Simulation summary

HSE06+D3 run on rhombohedral LaF₂I (space group R3̄m, No. 166) finished: a-axis lattice constant = 4.210 Å, unit-cell edge length c = 35.04 Å, volumetric mass density = 5.628 g/cm^3, mean distance to the closest neighbouring atom = 2.647 Å
SevenNet-l3i5 (machine-learned potential) run on tetragonal Sr₂PtH₄ (space group I4/mmm, No. 139), biaxial ε∥ = -2%, (001) plane finished: softest optical mode frequency at q = 0 (negative if unstable) = 72.50 cm^-1
vdW-DF3-opt2 run on tetragonal Cd₄Cu₄As₃P (space group I4mm, No. 107) finished: volume = 17.7 Å3/atom
PET-MAD-S 1.6 (machine-learned potential) run on tetragonal Cu₄Si (space group I4/m, No. 87), under uniaxial strain of +2.25% in the [001] direction, other dimensions fixed finished: softest optical mode frequency at q = 0 (negative if unstable) = 120.1 cm^-1